[PBEsol+D3] Ga8TeSe7 (P3m1): harmonic mean of the directional hole effective masses = 0.267 m_0
[r2SCAN] TiMnRhSn (F-43m), on the lattice of TiMnRhGe (remark: without LO-TO splitting): top zone-centre optical mode = 306 cm⁻¹
[TPSSh] Br3FNa4 (Pm-3m): calculated VBM–CBM gap = 5.53 eV
[rVV10] GeNb3C3Sn (Pmm2), +1.5% biaxial strain in the (001) plane: volume per atom = 17.7 Å³ per atom